Q: What does r²SCAN give for Zr₄InSn (space group P4/mcc)?
A: The elastic stiffness C11 is 156 GPa, the elastic stiffness C12 is 71.6 GPa, the elastic stiffness C13 is 70.1 GPa, the elastic stiffness C33 is 209 GPa, the elastic stiffness C44 is 81.7 GPa and the elastic stiffness C66 is 50.9 GPa.

Q: What does r²SCAN give for Y6GeSi2S3 (space group C2/m)?
A: The elastic stiffness C11 is 166 GPa, the elastic stiffness C12 is 33.6 GPa, the elastic stiffness C13 is 26.1 GPa, the elastic stiffness C22 is 126 GPa, the elastic stiffness C23 is 62.0 GPa and the elastic stiffness C33 is 137 GPa.